Simulation summary

sodium erbium selenide NaErSe$_2$ in R$\bar{3}$m, H$_{\mathrm{i}}$ center
functional: r2SCAN, against HSE06's band edges
remark: 4f levels left out
depth of the defect's deepest level from the nearer band edge: 1.29 eV
donor CTL below the CB minimum: 1.29 eV
energy of the defect's acceptor level (E$_{VBM}$ = 0): 1.42 eV

magnesium aluminum hydride MgAlH$_5$ in C222$_1$, Li$_{\mathrm{Mg}}$ center
functional: r2SCAN, against HSE06's band edges
depth of the defect's deepest level from the nearer band edge: 2.05 eV
donor CTL below the CB minimum: 2.34 eV
dopant acceptor level above the VBM: 2.05 eV